Ru [No. 194], atomic sulfur adsorbed on the (0001) surface, fcc-hollow S midway across the terrace with 3 bonds to terrace Ru, line density 1 S per 8.1 Å of step, close-packed B step (triangular riser), non-reconstructed (01-19) vicinal face, A-B step alternation, 10.5 Å mean terrace width by r2SCAN+rVV10 on rescaled PBEsol geometries (remark: not checked against measurements) → E − E(most stable terrace site) 0.15 eV
Cu [No. 225], atomic boron adsorbed on the (111) surface, bulk-terminated stepped (332) surface with close-packed B steps (triangular microfacet) and 11.7 Å terraces, B in a mid-terrace hcp hollow, 3-fold coordinated to terrace Cu, one B per 7.6 Å of step length by r2SCAN+rVV10 on rescaled PBEsol geometries (remark: not checked against measurements) → E − E(most stable terrace site) 0.02 eV